Simulation summary

DFT (r2SCAN) predicts that GaBe2CuSe4 [#121] has a max. principal κL (300 K, BTE, r2SCAN) of 17.79 W m⁻¹ K⁻¹ and a lattice thermal conductivity enhancement on isotopic purification at 300 K (r2SCAN) of 4.3 %.
HSE06, with r2SCAN's spin-orbit correction gives InSb3Se6 [#160] a computed photodiode band gap of 0.43 eV.
DFT (r2SCAN) predicts that Co2LiS4 [#227] has a mean atomic volume of 15.6 Å³ per atom.
rev-vdW-DF2 gives Tc2N [#194] an E_form of -0.23 eV/atom.
full matrix elements in PBEsol, on HSE06's bands predicts that Al2S3 [R-3c] has an electron mobility μe (full matrix elements) of 140 cm2/V·s.
r2SCAN+U predicts that Cu2LaO4 [#15] (remark: the magnetic order is undecided) has a site magnetic moment (max.) of 0.63 μ_B, a spontaneous magnetization of 0.14 T and an energy gain of the FM state over the most stable alternative spin configuration of 1 meV per magnetic atom.
DFT (r2SCAN) predicts that GaCuTeS [#9] has a max. principal κL (300 K, BTE, r2SCAN) of 8.90 W m⁻¹ K⁻¹.
HSE06 with spin-orbit coupling gives GaZnAgTe3 [#20] a computed band gap Eg of 1.19 eV.
r2SCAN+rVV10 gives La5GaTe4 [I4/m] a plasma frequency anisotropy ωp,mid/ωp,max along the principal axes of 0.87, a planar-surface αs of 62 %, a daylight transmittance at a film thickness of 10 nm of 56 %, a localised surface plasmon Q factor (−ε1/ε2) for 633 nm light of 0.00, an optical reflectance for 633 nm light of 32 % and an absolute reflectance anisotropy between polarizations at 633 nm of 0 points.
r2SCAN+rVV10 predicts that a (10-10)-oriented HP-bismuth(III) oxide surface has a surface energy γ of 0.60 J/m².
r2SCAN+rVV10 gives SnCa3Te4 [#221] a density of 4.87 g/cc and a cohesive energy of 4.03 eV/atom.
r2SCAN with the gap of HSE06, with independent particles predicts that Li5Cu2Ni3O10 [P-1] has an Im(ñ) of the film at 248 nm of 1.53 and a n_film(248 nm) of 1.72.